Simulation summary

Crystal	Case	Method	Remark	Adsorption energy, with more negative values meaning stronger binding [eV]
Rh(Me-amd)(CO)2 adsorbed on Rh(111) precovered with 15.9 Zn per nm²	1.57 nm² cell, Me-amd: N,N'-dimethylacetamidinate	r2SCAN+rVV10//rev-vdW-DF2	the same calculation in rev-vdW-DF2 missed its lab check on clean surfaces; the slab's lower magnetic state isn't used	-1.73